Calculated properties

crystal & case & functional & remark & log10 k_des(200 °C) in s⁻¹ & log10 k_des(300 °C) in s⁻¹ & log10 k_des(400 °C) in s⁻¹ \\
\hline
AlHF2 adsorbed on the Ir(111) surface & - & detailed balance with unit sticking on r2SCAN+rVV10//rev-vdW-DF2 & the same calculation in rev-vdW-DF2 missed its lab check on binding energies; a bond is so stretched that an adsorbate may be little more than its pieces & -15.8 & -10.2 & -6.3 \\
SiH3N(CH3)2 adsorbed on Mo(321) & - & detailed balance with unit sticking on RPBE//rev-vdW-DF2 & the same calculation in rev-vdW-DF2 missed its lab check on binding energies; some starts fell apart, so it may be short-lived & 0.6 & 3.8 & 6.0 \\
CH3CCH adsorbed on the Co(0001) surface & - & detailed balance with unit sticking on r2SCAN+rVV10//rev-vdW-DF2 & the same calculation in rev-vdW-DF2 missed its lab check on binding energies & -14.1 & -8.6 & -4.8 \\
SiI3N(C(CH3)(NCH(CH3)2))(CH(CH3)2) adsorbed on Ni-terminated δ-Ni2Si(100) (axes b < a < c) & - & detailed balance with unit sticking on r2SCAN+rVV10//rev-vdW-DF2 & the same calculation in rev-vdW-DF2 missed its lab check on binding energies; a lower, chelated state may have been missed & -3.1 & 0.9 & 3.7 \\
Al(C2H5)2(acac) adsorbed on Al/Co-terminated CoAl(110) & acac: acetylacetonate & detailed balance with unit sticking on r2SCAN+rVV10//rev-vdW-DF2 & the same calculation in rev-vdW-DF2 missed its lab check on binding energies; the program warned about an electronic state; the slab's lower magnetic state isn't used & -2.5 & 1.7 & 4.5 \\
ring fragment cyclo[CH(SiI3)CHCHCHCH] adsorbed on the Si-terminated NiSi2(111) facet & - & detailed balance with unit sticking on r2SCAN+rVV10//rev-vdW-DF2 & the same calculation in rev-vdW-DF2 missed its lab check on binding energies & 1.0 & 4.3 & 6.6 \\
SiH3I adsorbed on the Cu(111) surface & - & detailed balance with unit sticking on rev-vdW-DF2 & this method missed its lab check on binding energies & 9.5 & 10.7 & 11.5 \\
cyclo-C(CH2CH3)(SiCl3)CHCHCHCH adsorption structure on NiSi(111) with Ni/Si surface termination & - & detailed balance with unit sticking on rev-vdW-DF2 & this method missed its lab check on binding energies & 1.5 & 4.8 & 7.0 \\